DFT (r2SCAN) predicts that Al at the Σ5 (001) twist boundary in face-centred cubic Cu (Cu substitutional site, 2.8 Å off the boundary plane, 1 solute/0.64 nm²) (remark: this method missed its lab check) has a segregation energy ΔE$_{seg}$ from a bulk Cu substitutional site (negative if bound) of 0.00 eV.